First-principles data

r2SCAN predicts that BaZrSnO5 in R3m has a volume per atom of 14.0 Å³/atom. r2SCAN gives VCoB4 in P2/m a volume per atom of 7.6 Å³/atom. r2SCAN predicts that Mo3Al4B2 in C2/m (remark: the magnetic order is undecided) has a largest atom-resolved magnetic moment of 0.21 μB, a spontaneous magnetization of 0.03 T, a Fermi-level spin polarization magnitude of 1 % and a ferromagnetic stabilization energy relative to the lowest competing magnetic order of 0.0 meV per magnetic atom. r2SCAN gives Mn2Ni3Si3 in Im-3m (remark: the magnetic order is undecided) a largest atom-resolved magnetic moment of 3.20 μB, a spontaneous magnetization of 0.00 T, a Fermi-level spin polarization magnitude of 0.00 % and a ferromagnetic stabilization energy relative to the lowest competing magnetic order of -43 meV per magnetic atom.